Computed values

CH3CH2C(O)CHCHCHCH adsorbed on Mo(110); r2SCAN+rVV10//rev-vdW-DF2 (remark: the same calculation in rev-vdW-DF2 missed its lab check); ΔE_form with CH4, H2O and H2 gases as the energy reference 4.34 eV
interstitial molecular H2 in amorphous InGaZnO4, site-averaged next to voids, Fermi level at Ec, reference state: gaseous H2; HISS (remark: a learned potential made the glass; not checked against measurements); defect formation energy for undissociated H2 at charge 0 0.14 eV
Zn(acac) adsorbed on Ru(0001), acac: acetylacetonate; r2SCAN+rVV10//rev-vdW-DF2 (remark: the same calculation in rev-vdW-DF2 missed its lab check); formation energy referenced to solid Zn and gas-phase CH4, H2O and H2 3.56 eV